* AlWO4 [No. 12], biaxially strained by +2% in the (001) plane, cell otherwise fixed: DFT-HSE06 avg. NN distance r_NN 1.923 Å, distance from oxygen to the closest atom in its first coordination shell 1.915 Å, longest O–X distance (X = first-shell neighbor) 2.045 Å